Calculated properties

crystal, system, method, remark, mean length of the C-W bonds to the surface [Å], mean length of the N-W bonds to the surface [Å], mean Bader charge of a molecule's largest adsorbed fragment [e], change in the cell's dipole moment from the uninhibited surface (positive if its positive end points outward) [e Å]
bare W(110), "inhibitor layer of 1,2,4-triazole (bound by triazole → C2H3N3*), 1.48 nm² cell, 0.7 molecules per nm²", r2SCAN+rVV10, sensitive to the site, 2.39, 2.15, -2.26, 0.50